{"formula": "vanadium aluminium carbide MAX phase", "sg": "P6_3/mmc", "xc": "vdW-DF2", "remark": "without LO-TO splitting", "top optical phonon [cm-1]": 635}
{"formula": "alpha-MnS", "sg": "Fm-3m", "measured": "a = 5.214 Å (halite type)", "xc": "MS2", "lattice constant a [Å]": 5.147}